First-principles data

According to r²SCAN, an In atom (neighbours O at 2.07, 2.10, 2.13, 2.15 and 2.17 Å; nearest metal Ga at 3.02 Å; 2.26 Å from the defect) at an O vacancy (charge +2; the missing O was bonded to 1 In, 1 Ga and 1 Zn; nearest metals Zn at 2.0 Å, In at 2.3 Å, Ga at 2.9 Å, Zn at 3.2 Å and Ga at 3.3 Å) in low-density non-crystalline InGaZnO₄ (mass density 4.75 g/cm³) (remark: not checked against measurements; a learned potential made the glass; without the cell's charged background, about 0.2 eV higher per unit of positive charge; with the core hole its sign may differ) has an initial-state contribution to the In 1s binding energy shift from the average over In atoms in the defect-free film of 0.49 eV and a ΔEB(In 1s, initial state) with respect to the same site in the defect-free cell of 0.54 eV.